DFT results

## CoNi2Zn (space group R-3m), (10-10) surface, 5.8 Å film
PBEsol results
work function Φ: 4.71 eV

## intermetallic MnFeAl2(1 1 0) surface (space group No. 225), 4.1-Å-thick slab
optPBE-vdW results
net magnetization: 1.15 Bohr magnetons per atom

## barium lead telluride Ba4PbTe5 (space group No. 139)
PET-MAD-S 1.6 (machine-learned potential) results
mean atomic volume: 41.9 Å^3/atom

## ordered Ga0.125Al0.875P0.875As0.125 (space group No. 8), neutral phosphorus vacancy defect (site 7 of 7), 32-atom simulation cell, with respect to the elemental phases
PBEsol results
ΔE_f: 3.54 eV

## tin bromide SnBr2 (space group No. 164), 2D form, layer count 1
MS-PBEl results
CBM depth below vacuum: 3.93 eV

## Cu2GeSSe2(1 0 0) surface (space group No. 36), 5.8-Å-thick slab
vdW-DF2 results
remark: doubtful: it includes the strain energy of another functional's geometry
surface formation energy: 0.21 J m⁻²

## scandium manganese germanide Sc2MnGe2 (space group No. 127), (1 0 0)-oriented surface, 6.5-Å-thick slab
HISS results
remark: not the ground state; doubtful
spin polarization near E_F: 49.41 %

## Br4Cl2HfIn2(1 1 0) surface (space group No. 12), 11.7-Å-thick slab
HSE06 results
ionization energy: 6.90 eV

## Se3Sn6Te2 (space group No. 5)
PBEsol results
remark: doubtful: the cell and its end members may not have kept one structure
energy relative to the composition-weighted average of Sn6Se5 and Sn6Te5 in their C2/m forms: 4.015 meV/atom

## gadolinium manganese silicide GdMn2Si2 (space group No. 139), (1 0 0)-oriented surface, 3.9-Å-thick slab
r2SCAN results
net magnetization: 3.13 Bohr magnetons per atom

## SrZn2As2 (space group I4/mmm), (100) surface, 8.0 Å film
HSE06 results
surface formation energy: 0.74 J m⁻²

## Ge3SiTiW (space group No. 5)
r2SCAN results
lattice parameter along the a axis: 4.831 Å
b: 8.684 Å
c-axis length: 4.938 Å

## ordered Ga0.4Al0.6P(11-20) surface (space group No. 160), 3.9-Å-thick slab
PBEsol results
ionization energy: 5.84 eV

## cesium cadmium tin telluride Cs2Cd2SnTe4 (space group No. 12), (0 1 0)-oriented surface, 7.0-Å-thick slab
SevenNet-l3i5 (machine-learned potential) results
surface formation energy: 0.23 J m⁻²

## BrH8IN2 (space group No. 99)
PET-MAD-S 1.6+D3(BJ) (machine-learned potential) results
mean atomic volume: 12.0 Å^3/atom

## BaRh2Zn2 (space group I4/mmm), (100) surface, 6.7 Å film
PBEsol results
D(E) averaged from about 0.2 eV below to about 0.2 eV above E_F: 0.726 states/eV per atom

## FeOPdTe(1 0 1) surface (space group No. 129), 10.5-Å-thick slab
HSE06 results
remark: doubtful: the cells may differ in a second way, such as a distortion that only some of them made, so their differences needn't come from the stated change
work function Φ: 4.99 eV

## intermetallic Zr3Fe(1 0 0) surface (space group No. 63), 4.9-Å-thick slab
r2SCAN results
work function Φ: 3.29 eV

## yttrium scandium nitride Y2ScN3 (space group No. 71), (0 1 0)-oriented surface, 7.1-Å-thick slab
HISS results
calculated direct gap E_g,dir: 1.783 eV

## ruthenium boride RuB (space group No. 187), (11-20)-oriented surface, 5.7-Å-thick slab
PBEsol results
D(E) averaged from about 0.2 eV below to about 0.2 eV above E_F: 0.634 states/eV per atom

## ordered Mg0.2Cd0.4Hg0.4Te(0 1 0) surface (space group No. 44), 6.9-Å-thick slab
PBEsol results
CBM depth below vacuum: 3.95 eV

## CaCo2NSi2 (space group No. 139), substitutional oxygen impurity at the nitrogen site, 1 of 5 replaced
PBEsol results
substitution energy: -2.14 eV

## ordered Sc0.75Ga0.25N (space group No. 65), substitutional silicon impurity at the nitrogen site (next to 2 Ga and 4 Sc), 12.5% Si substitution
r2SCAN results
average of the 6 shortest interatomic distances from the doping site: 2.477 Å
lattice volume change on a per-atom basis: 13.89 %

## sodium lithium cobalt hydride Na2LiCoH6 (space group No. 164), (11-20)-oriented surface, 5.0-Å-thick slab
r2SCAN results
ionization energy: 4.40 eV

## ErCuPb (space group P63mc)
PBEsol results
calculated bandgap: 0.00 eV

## La3Ga2Ge4 (space group C2/m), (001) surface, 8.5 Å film
PBEsol results
work function Φ: 4.00 eV

## ordered Sr0.8Ca0.2O(1 1 0) surface (space group No. 87), 16.9-Å-thick slab
HSE06 results
nearest-neighbor distance averaged over all atoms: 2.437 Å
z_max − z_min of the slab's atomic positions: 15.71 Å
shortest interatomic distance d_min: 2.293 Å

## intermetallic Zr2Nb3Fe (space group No. 166)
PET-OMat-S (machine-learned potential) results
polycrystalline shear modulus in the Voigt-Reuss-Hill approximation: 51.78 GPa
Young's modulus (Voigt–Reuss–Hill average): 138.9 GPa
stiffness matrix element C11: 215.7 GPa
stiffness matrix element C12: 112.7 GPa
stiffness matrix element C13: 110.6 GPa
stiffness matrix element C33: 213.5 GPa

## intermetallic V3Mn2Al2(10-11) surface (space group No. 166), 7.0-Å-thick slab
PBEsol results
calculated bandgap: 0.00 eV

## intermetallic Ag4Zn3(1 0 0) surface (space group No. 139), 7.6-Å-thick slab
HISS results
work function Φ: 3.99 eV

## palladium telluride Pd3Te2 (space group No. 63), (1 1 0)-oriented surface, 14.8-Å-thick slab
LDA results
D(E) averaged from about 0.2 eV below to about 0.2 eV above E_F: 0.592 states/eV per atom

## CHfSZr (space group No. 187), neutral sulfur vacancy defect (next to 6 Zr), supercell size: 32 atoms
r²SCAN+SOC results
D(E) averaged from about 0.4 eV below to about 0.4 eV above E_F: 0.254 states/eV per atom